Computed values

Task: estimate the r2SCAN result for Al5 Ba1 Ir2 (Immm, #71).
Answer: Vzz(Ir) 6.57 ×10²¹ V/m² and asymmetry parameter η of the Ir EFG tensor 0.21

Q: What does r2SCAN+rVV10 with HSE06 band edges give for Cmc21 Rb2S3(010) on I-4 Cu2ZnSnS4(001)?
A: The valence band offset (Rb2S3 relative to Cu2ZnSnS4) is -0.49 eV and the conduction band offset (Rb2S3 relative to Cu2ZnSnS4) is 0.58 eV.

Q: What does r2SCAN+rVV10 with HSE06 band edges give for TeO2/SnS bilayer?
A: The conduction band offset (TeO2 relative to SnS) is -0.018 eV.

Q: What does HSE06 give for KPbPmBr6 (P-31c) (remark: 4f levels left out)?
A: The theoretical band gap with SOC is 4.27 eV and the theoretical lowest direct bandgap including spin-orbit interaction is 4.30 eV.

Task: estimate the r2SCAN with HSE06 band edges result for W_{Bi} in Aurivillius-phase Bi2W2O9 (Pbcn, #60) (remark: further charges may be stable).
Answer: zero-phonon line for hole capture in charge state +2 2.72 eV, classical hole capture barrier from the configuration coordinate diagram (initial charge +2) 1.34 eV and free-to-bound emission peak (radiative hole capture, initial q = +2) 1.99 eV

Q: What does HSE06 give for Bi1 Ca5 P2 (I4/mcm, #140)?
A: The theoretical band-gap energy is 0.74 eV.

Task: estimate the r2SCAN result for NiIrSi (Pnma).
Answer: magnitude of CQ(Ir) 194 MHz and highest NQR transition frequency for Ir 97.2 MHz

Q: What does r2SCAN give for Ca2 Cu1 Sr1 (P4/mmm, #123)?
A: The net magnetic moment μ is 0.00 μB/atom.

Task: estimate the r2SCAN result for O7 P2 Sn1 (P21/c, #14).
Answer: Sn a-axis RMS displacement at 298 K 0.067 angstrom, root mean square displacement (RMSD) of Sn along the crystallographic b axis at 298 K 0.067 angstrom, square root of the c-axis mean-square displacement (MSD) of Sn at 298 K 0.073 angstrom, P a-axis RMS displacement at 298 K 0.074 angstrom, root mean square displacement (RMSD) of P along the crystallographic b axis at 298 K 0.071 angstrom and square root of the c-axis mean-square displacement (MSD) of P at 298 K 0.068 angstrom

Q: What does r2SCAN give for YHg2 (P6/mmm)?
A: The Vzz(Hg) is 32.9 ×10²¹ V/m², the asymmetry parameter η of the Hg EFG tensor is 0.00, the magnitude of CQ(Hg) is 308 MHz and the highest NQR transition frequency for Hg is 154 MHz.

Task: estimate the HSE06 result for Rh on Hf's site in amorphous HfO2 (mean over sites) (remark: this method missed its lab check; a learned potential made the glass).
Answer: vertical charge transition level above the VBM, charge 0 to +1 0.26 eV, EC − Et, vertical transition 0 → +1 5.40 eV, vertical charge transition level above the VBM, charge 0 to -1 2.94 eV and EC − Et, vertical transition 0 → -1 2.72 eV

Q: What does r2SCAN give for the Mössbauer signal from 193Ir nuclei in Ir1 Ru2 Zr3 (P4/mmm, #123)?
A: The electric quadrupole splitting at the iridium nucleus is -1.25 mm/s, the Vzz(Ir) is -8.09 ×10²¹ V/m² and the asymmetry parameter η of the Ir EFG tensor is 0.00.

Q: What does r2SCAN+rVV10 give for As1 H1 O5 Te1 (P21/c, #14)?
A: The 1D u_rms(H) at 298 K is 0.156 angstrom, the 1D u_rms(As) at 298 K is 0.089 angstrom, the 1D u_rms(Te) at 298 K is 0.087 angstrom and the 1D u_rms(O) at 298 K is 0.117 angstrom.

Task: estimate the HSE06 with spin–orbit coupling result for Ba1 La2 N4 Ti1 (Cmcm, #63).
Answer: intrinsic charge-carrier density (ni, 900 K) 1.5e+15 cm^-3

Q: What does r2SCAN give for V12Si3P (Pmmm)?
A: The elastic modulus c11 is 350 GPa, the elastic modulus c12 is 138 GPa, the elastic modulus c13 is 138 GPa, the elastic modulus c22 is 352 GPa, the elastic modulus c23 is 138 GPa and the elastic modulus c33 is 355 GPa.

Task: estimate the r2SCAN result for O6 Pt1 Sb1 Sr1 (P312, #149).
Answer: magnon stiffness constant D 374 meV Å² and micromagnetic exchange stiffness 1.2 pJ/m

Q: What does r2SCAN with HSE06 band edges give for Ti on Nb's site in Ba2Nb2O7 (Cmc21) (site 4a at 0 0.44 0.99, in the growth that favours it most) (remark: further charges may be stable)?
A: The formation energy (EF = Eg/2) is 0.43 eV.

Task: estimate the r2SCAN with spin–orbit coupling result for Co4 Sc5 Sn1 (P4/mmm, #123).
Answer: MCA constant -0.11 MJ/m³ and anisotropy energy E_ani -0.028 meV per magnetic atom

Q: What does r2SCAN+U give for TbCu3Fe4O12 (Im-3) (at 300 K)?
A: The frequency at 50% cumulative lattice thermal conductivity for 100 nm grains is 122 cm^-1 and the frequency at 90% cumulative lattice thermal conductivity for 100 nm grains is 374 cm^-1.

Q: What does r2SCAN give for Mg2MnTcN4 (P2)?
A: The mean atomic volume is 9.5 Å³/atom.

Task: estimate the r2SCAN result for Ca3Sc2Ge3O12 garnet (T = 600 K).
Answer: frequency at 50% cumulative lattice thermal conductivity for 100 nm grains 75 cm^-1 and frequency at 90% cumulative lattice thermal conductivity for 100 nm grains 213 cm^-1

Q: What does r2SCAN with spin–orbit coupling give for Pd5 Pt3 (R-3m, #166)?
A: The MCA constant is 2.44 MJ/m³, the anisotropy energy E_ani is 0.23 meV per magnetic atom and the anisotropy field is 19 T.

Q: What does r2SCAN+rVV10 give for Hg3 S2 Tl2 (Cmmm, #65)?
A: The Vzz(Tl) is 1.23 ×10²¹ V/m² and the asymmetry parameter η of the Tl EFG tensor is 0.35.

Task: estimate the r2SCAN result for Mg3 Pt1 Sc3 Si2 (P-62m, #189).
Answer: Vzz(Pt) 15.8 ×10²¹ V/m², asymmetry parameter η of the Pt EFG tensor 0.00 and Vzz(Si) -0.67 ×10²¹ V/m²